Task: estimate the DFT (PBE) result for orthorhombic Hf-Cr-Ga compound HfCrGa4 (Pmmm, #47).
Answer: calculated energy band gap 0.00 eV

Q: What does HSE06@PBE give for monoclinic magnesium zinc oxide Mg5ZnO6 (P2/m, #10) (uniaxial [001] strain of -2.4%)?
A: The calculated energy band gap is 5.40 eV.